First-principles data

## low-density a-InGaZnO<sub>4</sub> (ρ = 5.24 g/cm³), O atom (bonded to 2 In and 1 Zn; 3.67 Å from the defect) at an O vacancy (charge +2; the missing O was bonded to 1 Ga and 2 Zn; nearest metals Zn at 2.1 Å, Zn at 3.1 Å, Zn at 3.3 Å, Zn at 3.4 Å and In at 3.4 Å)
HSE06 on r2SCAN geometries results
remark: such values missed their lab check; a learned potential made the glass; includes a lasting rearrangement of the glass
¹⁷O C_Q: 5.24 MHz